First-principles data

the reaction AlH3(N(CH3)3)* → AlH3* + N(CH3)3* on Al/Ni-terminated NiAl(110) precovered with 3.0 Me-amd per nm² (1.64 nm² cell, Me-amd: N,N'-dimethylacetamidinate) was studied in rev-vdW-DF2 (remark: this method missed its lab check on clean surfaces' barriers; getting through the layer probably has a higher barrier), where its activation barrier from the adsorbed reactant equals 0.65 eV and its energy of the transition state relative to the gas-phase reactant equals 0.24 eV.
Within rev-vdW-DF2, the reaction tmm* → CH2C(CH)CH2* + H* on Al/Cu-terminated η2-CuAl(001) (axes b < c < a) (tmm: trimethylenemethane) (remark: this method missed its lab check) is found to have an activation barrier from the adsorbed reactant of 1.86 eV.
the HfSi(210) surface reaction SiH2Br2* → SiHBr2* + H* (Si-terminated slab, cell edges b < c < a) was studied in RPBE//rev-vdW-DF2 (remark: it probably has a faster way to split), where its activation barrier from the adsorbed reactant equals 0.31 eV and its energy of the transition state relative to the gas-phase reactant equals -0.57 eV.
Within RPBE//rev-vdW-DF2, the reaction CH3O* → HCHO* + H* on Al/Cu-terminated θ-CuAl2(101) is found to have an activation barrier from the adsorbed reactant of 1.76 eV.
MoO2I2(ads) → MoOI2(ads) + O(ads) on Mo(110) at a CH3 precoverage of 7.1 nm⁻² (supercell area of 1.12 nm²) was studied in RPBE//rev-vdW-DF2 (remark: the saddle has no imaginary mode on a rigid slab), where its activation barrier from the adsorbed reactant equals 0.61 eV, its energy of the transition state relative to the gas-phase reactant equals 0.09 eV and its energy of the transition state less that on the clean surface, both relative to the gas equals 3.73 eV.
Within RPBE//rev-vdW-DF2, bond cleavage in HCHO* yielding CH2* and O* on the (0001) facet of Ru after preadsorption of 1.9 C5H4Et per nm² (supercell area of 1.59 nm²) is found to have an activation barrier from the adsorbed reactant of 1.05 eV.
Within r2SCAN+rVV10//rev-vdW-DF2, the reaction Ir(C2H4)2(acac)* → Ir(C2H4)2* + acac* on Ir(211) precovered with 7.7 NH per nm² (1.82 nm² cell, acac: acetylacetonate) (remark: the same calculation in rev-vdW-DF2 missed its lab check on clean surfaces' barriers; the barrier may be far too high, as the path may not begin at the reactant's lowest pose; DFT didn't follow the whole path) is found to have an activation barrier from the adsorbed reactant of 0.70 eV and an energy of the transition state relative to the gas-phase reactant of -1.07 eV.
Within r2SCAN+rVV10//rev-vdW-DF2, the surface reaction CH3CNHCH3_ads → CH3CNHCH2_ads + H_ads on CoSi2(110), Co/Si termination (remark: the same calculation in rev-vdW-DF2 missed its lab check) is found to have an activation barrier from the adsorbed reactant of 0.97 eV.